Computed values

Within r²SCAN+rVV10, SnRb2Te2S (#2) is found to have an effective mass of holes at 4° to the a-axis of 1.1 m_0, a hole effective mass at 21° from the c* axis of 2.9 m_0 and a hole mass 14° off the (010) normal of 6.1 m_0.

Within r2SCAN, CrY2O6 (#15) is found to have a b-axis hole effective mass of 1.9 m_0, a hole eff. mass (6° from c) of 3.0 m_0 and a hole effective mass at 6° from the normal to the bc plane of 13 m_0.

TcAgRbCl6 (#163) was studied in r²SCAN+rVV10, where its mh* (ab plane) equals 48 m_0.

Fe2ZnLaO6 (#6) was studied in r²SCAN+U, where its [101] hole mass equals 0.25 m_0, its effective mass of holes at an angle of 2° to [10−1] equals 2.0 m_0 and its b-axis hole effective mass equals 3.7 m_0.

Within r2SCAN, Ra3Sc2O5F2 (I4/mmm) is found to have a mh* (ab plane) of 1.5 m_0.

HoTbRb2O4 (#10) was studied in r2SCAN, where its hole effective mass along [100] equals 1.9 m_0, its b-axis hole effective mass equals 1.9 m_0 and its hole effective mass mh* normal to the (001) plane equals 3.6 m_0.

C7H13N3O3 (P21) was studied in r²SCAN+rVV10, where its hole effective mass along [100] equals 2.8 m_0 and its b-axis hole effective mass equals 5.8 m_0.

Within r2SCAN, Sn4Sr4O11 (#1) is found to have an effective mass of holes at an angle of 7° to [1−10] of 0.54 m_0, an effective mass of holes at an angle of 7° to [110] of 0.89 m_0 and a hole effective mass mh* normal to the (001) plane of 11 m_0.

Al4BaO7 (#62) was studied in r2SCAN, where its hole effective mass along [100] equals 0.62 m_0.

MgMn2S4 (Imma) was studied in r2SCAN, where its hole effective mass along [100] equals 0.69 m_0, its b-axis hole effective mass equals 0.71 m_0 and its hole effective mass along [001] equals 34 m_0.

Within r²SCAN+rVV10, ZnK2Te2 (#72) is found to have a hole effective mass along [100] of 1.5 m_0, a b-axis hole effective mass of 1.7 m_0 and a hole effective mass along [001] of 3.6 m_0.

TlTaS3 (Pnma) was studied in r2SCAN, where its b-axis hole effective mass equals 1.2 m_0, its hole effective mass along [100] equals 1.3 m_0 and its hole effective mass along [001] equals 1.3 m_0.